Calculated properties

[one-shot HSE06 on r2SCAN+rVV10 orbitals and geometries] freestanding (100)-oriented antipolar Pbca ZrO₂ thin film with a thickness of 6 cation layers, Miller indices referred to a 10.1 × 5.3 × 5.1 Å cell, 1 HCl adsorbed per 27 Å² surface cell on each side (remark: this method missed its lab check; sensitive to the arrangement of H; the k-mesh can miss a band edge): ionization energy from the bulk VBM averaged over both surfaces = 9.16 eV
[r2SCAN+rVV10] a free-standing (100) film of 6 cation layers cut from polar orthorhombic (Pca21) Hf0.5Zr0.5O2, polar axis c, Hf and Zr in alternate planes, with 2 × (O added as a peroxide) on each face per 26 Å² cell (remark: not checked against measurements; the k-mesh can miss a band edge): ionization potential E_vac − E_VBM at the positively polarized surface = 7.79 eV, IP (P⁻ surface) = 7.94 eV, P+ surface electron affinity = 4.52 eV, P− surface electron affinity = 4.67 eV, calculated band gap E_g (counting any surface states) = 3.3 eV
[r2SCAN+rVV10] free-standing (110)-oriented film of polar orthorhombic HfO₂ (Pmn21, 8 cation layers thick), indexed with a = 3.4 Å, b = 5.1 Å, c = 3.8 Å, no adsorbates (remark: not checked against measurements; the k-mesh can miss a band edge): E_vac − E_VBM averaged over both surfaces = 6.86 eV, electron affinity χ (two-surface average) = 2.89 eV, calculated band gap E_g (counting any surface states) = 4.0 eV